Formula, Space group, Method, Volume [Å^3/atom]
Sc2In3GaN6, #12, PBEsol, 11.6
BeNaAgSiSe4, #82, PBEsol, 22.5